First-principles data

formula & space group & case & method & lattice constant a [Å] & lattice constant b [Å] & lattice constant c [Å] & density [g/cm³] & mean distance to the nearest neighbour [Å] & shortest distance from Ti to its first shell of neighbours [Å] \\
\hline
TiNbRu4IrAl3 & Amm2 & -2.25% biaxial strain in the (100) plane & r2SCAN meta-GGA & 3.138 & 4.220 & 20.86 & 9.838 & 2.548 & 2.488 \\